DFT results

| Compound | Space group | Method | Result |
|---|---|---|---|
| F6NiPbPd | Pc, No. 7 | r2SCAN+U | density 6.06 g cm⁻³ |
| FeGeK2Te4 | I-42m, No. 121 | r2SCAN | density 4.53 g cm⁻³; energy relative to competing phases 26 meV/atom; E_coh 3.00 eV per atom |
| Ba2NbO6Tm | I4/m, No. 87 | PBE | density 6.97 g cm⁻³; energy relative to competing phases -47 meV/atom |
| LiNaO | P-43m, No. 215 | r2SCAN | density 2.33 g cm⁻³; energy relative to competing phases 98 meV/atom; E_coh 3.40 eV per atom |